DFT-r2SCAN gives LaCo₂Ge [P6₃/mmc, No. 194] a modulus of rigidity of 34.9 GPa and a Young's modulus (Y) of 93.0 GPa.
r2SCAN+U gives MgCoMn₃O₈ [Cm, No. 8] a modulus of rigidity of 61.3 GPa, a Young's modulus (Y) of 160 GPa, a Poisson coefficient of 0.30, a density of 4.44 g/cc, a bulk modulus B of 135 GPa and a universal elastic anisotropy index of 0.81.
DFT-r2SCAN predicts that Ni₅SbP [P4/mmm, No. 123] has a modulus of rigidity of 66.3 GPa, a Young's modulus (Y) of 178 GPa, a Poisson coefficient of 0.35, a universal elastic anisotropy index of 0.02 and a Pugh ratio (K/G) of 2.90.
DFT-r2SCAN predicts that Co7Ni9 [Pm-3m] has a modulus of rigidity of 64.0 GPa, a Young's modulus (Y) of 173 GPa, a Poisson coefficient of 0.35, a bulk modulus B of 196 GPa, a universal elastic anisotropy index of 7.2 and a Pugh ratio (K/G) of 3.06.
DFT-r2SCAN predicts that Zr₄AuC₂P [P6̄m2, No. 187] has a modulus of rigidity of 72.6 GPa and a universal elastic anisotropy index of 0.17.
r2SCAN+rVV10 gives Ba₈BiP₄ [C2/m, No. 12] a modulus of rigidity of 6.8 GPa, a Young's modulus (Y) of 18.0 GPa and a universal elastic anisotropy index of 1.2.
DFT-r2SCAN gives MoPt₆Ag [P4/mmm, No. 123] a modulus of rigidity of 87.0 GPa, a Young's modulus (Y) of 234 GPa, a Poisson coefficient of 0.34, a density of 18.5 g/cc, a bulk modulus B of 248 GPa and a universal elastic anisotropy index of 0.29.
DFT-r2SCAN gives Ti₃NbIn₂ [P3̄m1, No. 164] a modulus of rigidity of 50.9 GPa, a Young's modulus (Y) of 134 GPa, a Poisson coefficient of 0.31 and a universal elastic anisotropy index of 1.0.
DFT-r2SCAN gives Ba₂ScSnO₆ [Fm3̄m, No. 225] a modulus of rigidity of 62.3 GPa, a Young's modulus (Y) of 163 GPa and a universal elastic anisotropy index of 0.32.
DFT-r2SCAN gives Ba2AuZn4Ge3 [P-4m2] a modulus of rigidity of 20.0 GPa, a Young's modulus (Y) of 54.0 GPa and a universal elastic anisotropy index of 0.58.
DFT-r2SCAN gives Sr2Ag4In3Al [P-4m2] a modulus of rigidity of 8.6 GPa, a Young's modulus (Y) of 24.5 GPa and a universal elastic anisotropy index of 2.4.